Calculated properties

Mn3Al5 [I4/mmm, tetragonal] / r²SCAN / theoretical density: 4.42 g cm⁻³ / energy relative to the most stable decomposition products: -10 meV/atom / E_coh per atom: 3.74 eV per atom / N(E_F): 0.29 per eV per atom